DFT results

GGA-PBEsol predicts that the (010) surface of WMo in Cmmm (11.1 Å film) has a work function Φ of 4.74 eV. GGA-PBE predicts that a slab model of the (0001) surface of cobalt metal (approx. thickness 10 Å, Ni instead of the outermost Co) has a magnetic moment of 1.24 μB per atom. GGA-PBE gives the (110) surface of cubic cadmium monosulfide in #216 (14.4 Å thin film) a calculated E_g^dir of 1.477 eV. Experiment gives bulk CdS (sphalerite, F-43m) a band gap of 2.4 eV. GGA-PBE gives monoclinic CdMg5O6 in #12 a shortest interatomic distance of 2.068 angstrom. PBEsol+D3 predicts that a 2D slab of rhombohedral Ga2SeTe in #160 (1L) (remark: doubtful) has a VBM depth below vacuum of 5.36 eV. GGA-PBE gives a Zr-on-Ta substitution (Zr_Ta) in ferroelectric lithium metatantalate (1/8 substitution) a lattice constant a of 5.209 angstrom, a cell parameter along the c axis of 14.02 angstrom, a mean dopant–neighbour distance over the 6 closest atoms of 2.096 angstrom and a relative change in volume per atom of 1.307 %. GGA-PBEsol gives the (010) surface of hydrophilite (calcium dichloride) (6.5 Å thin film) a VBM depth below vacuum of 7.73 eV. GGA-PBE gives a neutral N vacancy (V_N) in tetragonal AsB2N in #115 (calculated in a cell of 32 atoms) (remark: doubtful: the moment doesn't fit the electron count, so bands are partly filled on this k-mesh) a calculated largest spacing between adjacent energy levels near the Fermi level of 0.266 eV and a calculated occupied-unoccupied gap of 0.000 eV. GGA-PBE gives a neutral H vacancy (V_H) (3-fold site) in tetragonal CoH5LiSc in #129 (calculated in a cell of 32 atoms) an average displacement of first-nearest-neighbor atoms away from the defect site of 0.049 angstrom and a maximum host-atom displacement of 2.117 angstrom. GGA-PBE gives an In-on-Si substitution (In_Si) (site 3 of 5) in 15R-carborundum in #160 (1/20 substitution) (remark: doubtful: the moment doesn't fit the electron count, so bands are partly filled on this k-mesh) a M_tot per cell of 0.778 μB and a largest on-site spin moment of 0.129 μB. r²SCAN gives the (010) surface of orthorhombic CLi in #71 (12.0 Å thin film) (remark: doubtful: it includes the strain energy of another functional's geometry) a surface energy σ of 0.94 J m-2. MACE-MPA-0 (machine-learned potential) gives CdMnTe2 in P-3m1 an elastic stiffness coefficient c44 of 10.92 GPa, a ν_H of 0.385, an isotropic aggregate V_P of 3.153 km s⁻¹, a shear sound speed (polycrystalline) of 1.362 km s⁻¹ and a Debye temperature from elastic constants of 152.5 K.